Computed values

* ZrNbSi2Bi2 (#99): PET-OMAD-S (machine-learned potential) second-order elastic constant C44 88.87 GPa, Hill-averaged Poisson ratio 0.230, longitudinal sound velocity vl (polycrystalline) 4.796 km s⁻¹, transverse elastic wave velocity in the polycrystal 2.840 km s⁻¹, elastic-constant Debye temperature TD 344.8 K
* HfMnIr2 (#225): HSE03 second-order elastic constant C44 131.1 GPa, largest local spin magnetic moment μ_spin 4.349 Bohr magnetons, Hill-averaged Poisson ratio 0.329, longitudinal sound velocity vl (polycrystalline) 4.508 km s⁻¹, transverse elastic wave velocity in the polycrystal 2.275 km s⁻¹, elastic-constant Debye temperature TD 301.7 K
* ZrFe2Pd9 (#123): PET-OMat-S (machine-learned potential) second-order elastic constant C44 96.54 GPa, Hill-averaged Poisson ratio 0.309, longitudinal sound velocity vl (polycrystalline) 4.918 km s⁻¹, transverse elastic wave velocity in the polycrystal 2.583 km s⁻¹, elastic-constant Debye temperature TD 346.9 K
* PNi2GaO6 (R3): MACE-MPA-0 (machine-learned potential) second-order elastic constant C44 65.42 GPa, Hill-averaged Poisson ratio 0.312, longitudinal sound velocity vl (polycrystalline) 7.483 km s⁻¹, transverse elastic wave velocity in the polycrystal 3.915 km s⁻¹, elastic-constant Debye temperature TD 619.9 K
* sodium fluorotitanate (#162), with the lattice vectors of Na2ZrF6: PET-MAD-S 1.6 (machine-learned potential) second-order elastic constant C44 23.23 GPa, Hill-averaged Poisson ratio 0.239, longitudinal sound velocity vl (polycrystalline) 4.473 km s⁻¹, transverse elastic wave velocity in the polycrystal 2.618 km s⁻¹, elastic-constant Debye temperature TD 360.6 K
* TlUF6 (R-3): optPBE-vdW second-order elastic constant C44 4.44 GPa, largest local spin magnetic moment μ_spin 1.070 Bohr magnetons, Hill-averaged Poisson ratio 0.295, longitudinal sound velocity vl (polycrystalline) 2.189 km s⁻¹, transverse elastic wave velocity in the polycrystal 1.180 km s⁻¹, elastic-constant Debye temperature TD 150.0 K
* PtAg5 (P-62m): MACE-MPA-0 (machine-learned potential) second-order elastic constant C44 28.54 GPa, Hill-averaged Poisson ratio 0.351, longitudinal sound velocity vl (polycrystalline) 3.552 km s⁻¹, transverse elastic wave velocity in the polycrystal 1.700 km s⁻¹, elastic-constant Debye temperature TD 219.4 K
* Pt2NiSi3 (R3m): PET-OMat-S (machine-learned potential) second-order elastic constant C44 35.57 GPa, Hill-averaged Poisson ratio 0.432, longitudinal sound velocity vl (polycrystalline) 4.369 km s⁻¹, transverse elastic wave velocity in the polycrystal 1.510 km s⁻¹, elastic-constant Debye temperature TD 204.4 K
* CsLiTlBi (#160): MACE-MPA-0 (machine-learned potential) second-order elastic constant C44 7.57 GPa, Hill-averaged Poisson ratio 0.294, longitudinal sound velocity vl (polycrystalline) 2.048 km s⁻¹, transverse elastic wave velocity in the polycrystal 1.107 km s⁻¹, elastic-constant Debye temperature TD 108.6 K
* Pt2AgIn4 (#166), with the lattice vectors of Ni2AgIn4: MACE-MPA-0 (machine-learned potential) second-order elastic constant C44 30.76 GPa, Hill-averaged Poisson ratio 0.444
* ZnAuAlTe4 (#82): PET-OMAD-S (machine-learned potential) second-order elastic constant C44 4.17 GPa, Hill-averaged Poisson ratio 0.432
* Mg2ScPt9 (R-3m): MACE-MPA-0 (machine-learned potential) second-order elastic constant C44 6.51 GPa, Hill-averaged Poisson ratio 0.425
* Pt2Zn (#194): PET-OMat-S (machine-learned potential) second-order elastic constant C44 21.61 GPa, Hill-averaged Poisson ratio 0.412, longitudinal sound velocity vl (polycrystalline) 3.762 km s⁻¹, transverse elastic wave velocity in the polycrystal 1.452 km s⁻¹, elastic-constant Debye temperature TD 198.1 K
* Pd2B (#194): MACE-MPA-0 (machine-learned potential) second-order elastic constant C44 23.68 GPa, Hill-averaged Poisson ratio 0.388, longitudinal sound velocity vl (polycrystalline) 4.446 km s⁻¹, transverse elastic wave velocity in the polycrystal 1.901 km s⁻¹, elastic-constant Debye temperature TD 272.7 K
* ZnInAsSe (#160): WC second-order elastic constant C44 22.78 GPa, Hill-averaged Poisson ratio 0.306, longitudinal sound velocity vl (polycrystalline) 4.135 km s⁻¹, transverse elastic wave velocity in the polycrystal 2.184 km s⁻¹, elastic-constant Debye temperature TD 247.3 K
* ZrPt2S3Se3 (#156): rVV10 second-order elastic constant C44 20.78 GPa, Hill-averaged Poisson ratio 0.231